DFT results

formula	space group	system	functional	result	observed
Hg4STe3	Pmm2	-	r²SCAN	lowest ω_opt(Γ) (< 0 if imaginary) 12.82 cm-1	-
Na₃HF₂	Immm, no. 71	+0.8% uniaxial strain along [001]	HLE16	calculated Eg 6.40 eV	-
Nb₅Cr	Cmmm, no. 65	at 10 GPa	GGA-PBEsol	lowest ω_opt(Γ) (< 0 if imaginary) 129.4 cm-1	-
PbSnSTe	P21/m	-	vdW-DF-cx	ΔHf -0.47 eV atom⁻¹	-
Sr₂MgSbAs	Cmc2₁, no. 36	-	r2SCAN+rVV10	directionally averaged hole effective mass (harmonic mean) 0.450 mₑ	-
MnFeB₂	Amm2, no. 38	+3% biaxial strain in the (001) plane	LDA	mean density of states in a window of roughly ±0.2 eV centred on EF 0.653 states/eV per atom; mean magnitude of the group velocity on the Fermi surface 2.662 10⁵ m/s; spin polarisation near the Fermi level -29.39 %; largest local magnetic moment (spin contribution) 1.799 μ_B	-
TiNbSe4	P2/m	-	optB88-vdW	cell volume per atom 22.7 Å³ per atom	-
zinc oxide	F4̄3m, no. 216	+2.25% shear strain between [001] and [110]	HSE	calculated Eg 2.20 eV	unstrained ZnO (zinc blende, F-43m): band gap 3.27 eV